| crystal | space group | functional | remark | E_f [eV atom⁻¹] | measured |
|---|---|---|---|---|---|
| rhombohedral ZrHfGeN | R3m | PBEsol | - | -1.24 | - |
| Fe7Co3Pd3Ni | P4mm | MACE-MPA-0 (machine-learned potential) | - | -0.01 | - |
| L21 YCu2In | - | PW91 | doubtful: it includes the strain energy of another functional's geometry | -0.32 | - |
| trigonal GeSi4C5 | P3m1 | PET-MAD-S 1.6 (machine-learned potential) | - | -0.19 | - |
| monoclinic WPtTe4 | P2/m | PET-OMat-S (machine-learned potential) | doubtful: it includes the strain energy of another functional's geometry | -0.05 | - |
| monoclinic Ta2Se5 | C2/m | LAK | doubtful: it includes the strain energy of another functional's geometry | -0.50 | - |
| orthorhombic WMo2VS8 | Pmm2 | PBE+D3(BJ) | - | -0.98 | - |
| orthorhombic NbW2MoSi8 | Cmmm | PBE | doubtful: it includes the strain energy of another functional's geometry | -0.40 | - |
| tetragonal Sr2BiTaO6 | P4/mmm | r2SCAN | - | -2.54 | - |
| monoclinic InPOF5 | C2/m | SevenNet-0 (machine-learned potential) | - | -2.27 | - |
| trigonal Co2NBr | P3m1 | PBE | doubtful | 0.23 | - |
| trigonal Pb2Si6CGe7 | P3m1 | PBEsol | - | 0.32 | - |
| tetragonal LiH2N | P4_2/ncm | MACE-MPA-0+D3(BJ) (machine-learned potential) | - | -0.64 | LiH2N (I-4): formation enthalpy = -179.6 kJ/mol |
| WMo3S8 | P-6m2 | PBE+D3(BJ) | - | -1.01 | - |
| orthorhombic BaPbHf2O6 | Pmm2 | RPBE | doubtful: it includes the strain energy of another functional's geometry | -2.94 | - |
| hexagonal K5NaSe3 | P-62m | PBE | - | -0.94 | - |